DFT results

DFT (r2SCAN) run on Fe4Sb5O13 (space group P-1) (remark: not the ground state) finished: ΔEf = -1.44 eV atom⁻¹